Simulation summary

Zn3Pt2Sc (P6/mmm), neutral vacancy on the zinc sublattice, relative to the pure elements, supercell of 36 atoms; DFT (LDA) (remark: doubtful: it includes the strain energy of another functional's geometry); defect formation energy: 1.78 eV
Cd5ZnS5Te (Cm), neutral H interstitial, 36-atom cell, from the pure elements; BEEF-vdW (remark: doubtful: it includes the strain energy of another functional's geometry); defect formation energy: 1.91 eV
Ag4Pd2Ba (I4/mmm), neutral vacancy on the palladium sublattice, relative to the pure elements, supercell of 28 atoms; DFT (r2SCAN); defect formation energy: 1.58 eV
Sc3Hf5N8 (R-3m), neutral Hf-on-Sc antisite, 32-atom cell, from the pure elements; hybrid DFT (HSE06) (remark: doubtful: it includes the strain energy of another functional's geometry); defect formation energy: 0.91 eV
Hf3ZrO8 (Amm2), neutral O vacancy (site 1 of 6), 24-atom cell, from the pure elements; DFT-PBEsol; defect formation energy: 6.16 eV
Zr4NiSn (P4/mcc), neutral Ni vacancy, 24-atom cell, from the pure elements; DFT (LDA) (remark: doubtful: it includes the strain energy of another functional's geometry); defect formation energy: 2.09 eV
barium hafnium sulfide (BaHfS3) (Cmcm), neutral hafnium self-interstitial, relative to the pure elements, supercell of 30 atoms; DFT (LDA) (remark: doubtful: it includes the strain energy of another functional's geometry); defect formation energy: -1.02 eV
TiZr2Pb3O9 (P3m1), neutral vacancy on the lead sublattice (site 1 of 3), relative to the pure elements, supercell of 30 atoms; r²SCAN+rVV10 (remark: doubtful: it includes the strain energy of another functional's geometry); defect formation energy: 5.70 eV
GaIn2Sb3 (P3m1), neutral vacancy on the indium sublattice (site 3 of 4), relative to the pure elements, supercell of 36 atoms; r²SCAN+rVV10 (remark: doubtful); defect formation energy: 2.40 eV
SrAl2As2 (R-3m), neutral Al interstitial, 35-atom cell, from the pure elements; LAK (remark: doubtful: it includes the strain energy of another functional's geometry); defect formation energy: 2.91 eV
ScNiAl (P31m), neutral Sc vacancy, 27-atom cell, from the pure elements; DFT (r2SCAN); defect formation energy: 3.35 eV
In2PdHf6 (P-62m), neutral hafnium-on-indium antisite defect, relative to the pure elements, supercell of 27 atoms; hybrid DFT (HSE06) (remark: doubtful: it includes the strain energy of another functional's geometry); defect formation energy: 0.86 eV
Pb2YSbO6 (C2/m), neutral vacancy on the antimony sublattice, relative to the pure elements, supercell of 40 atoms; DFT (r2SCAN) (remark: doubtful); defect formation energy: 10.93 eV
AlZr2Mg (P4/mmm), neutral vacancy on the aluminum sublattice, relative to the pure elements, supercell of 36 atoms; DFT (LDA) (remark: doubtful: it includes the strain energy of another functional's geometry); defect formation energy: 3.34 eV
GaNiFe2 (P4/mmm), neutral gallium-on-iron antisite defect, relative to the pure elements, supercell of 32 atoms; DFT (r2SCAN) (remark: doubtful: it includes the strain energy of another functional's geometry); defect formation energy: 0.32 eV
Sr2Fe2OSe2F2 (I4/mmm), neutral Fe vacancy, 36-atom cell, from the pure elements; r²SCAN+rVV10 (remark: doubtful: it includes the strain energy of another functional's geometry); defect formation energy: 0.39 eV